DFT results

r2SCAN meta-GGA run on Y3Ir2Cu in P4/mmm finished: direction-averaged Drude plasma frequency = 4.562 eV, in-plane Drude plasma frequency = 4.609 eV, Drude plasma frequency for light polarized along c = 4.465 eV, direction-averaged ρλ = 13.23 10⁻¹⁶ Ω m², ρ0λ within the basal plane = 11.81 10⁻¹⁶ Ω m², ρλ product along [001] = 17.42 10⁻¹⁶ Ω m²
r2SCAN meta-GGA run on ordered SrCo3Al0.5Ga1.5 in P-6m2 finished: V/N = 16.3 Å³/atom